formula & space group & system & theory & remark & result \\
\hline
LaY$_4$Al$_5$ & P4/mmm & (101) surface, film 10.6 angstroms in thickness & rev-vdW-DF2 & - & work function 3.56 eV \\
ScZrGe & P4/nmm & - & PET-OMAD-S (machine-learned potential) & - & cell volume per atom 20.1 Å³/atom \\
Ag$_2$CdSiS$_2$Se$_2$ & Fmm2 & (110) surface, film 8.5 angstroms in thickness & PBEsol & - & surface formation energy 0.65 J m-2 \\
BaMgAg & I4/mmm & neutral Ag vacancy, relative to the pure elements, supercell of 30 atoms & PBEsol & - & ΔE$_f$ 0.86 eV \\
HgGa$_4$As$_4$S & Cm & - & r²SCAN & - & computed largest gap near E$_F$ 0.668 eV; computed occupied-unoccupied gap 0.668 eV \\
GeS2 & I-42d & Cd substituting for Ge, 1 in 10 & PBEsol & doubtful: the moment doesn't fit the electron count, so bands are partly filled on this k-mesh & net magnetic moment of the simulation cell (spin only) 0.946 Bohr magnetons; largest local magnetic moment (spin contribution) 0.083 Bohr magnetons \\
GaAl$_5$P$_6$ & P-4m2 & neutral P vacancy (site 2 of 3), 48-site supercell & r²SCAN & - & average outward movement of the atoms coordinating the defect site -0.166 Å; maximum host-atom displacement 0.183 Å \\
V$_5$RhPt$_4$ & P4/mmm & (110) surface, film 7.6 angstroms in thickness & optB88-vdW & - & computed bandgap 0.00 eV \\
Hf$_2$O & Pnnm & (010) surface, film 8.5 angstroms in thickness & WC & - & work function 3.98 eV \\
CaY$_2$Au$_2$ZnIn$_3$ & Imm2 & - & r²SCAN & - & cell volume per atom 22.8 Å³/atom \\
Pt2Ag & I4/mmm & Au substituting for Pt, 1 in 18 & PBEsol & - & near-Fermi-level density of states (DOS, window half-width ≈ 0.4 eV) 0.989 states/eV per atom \\
Ba$_2$Y$_2$TeSe$_3$H$_2$ & Fmmm & - & PBEsol & - & harmonic mean of the directional hole effective masses 0.323 m_0; enthalpy of mixing ΔH$_{mix}$ from the P4/mmm end members BaYSe$_2$H and BaYTe$_2$H 12.51 meV atom⁻¹ \\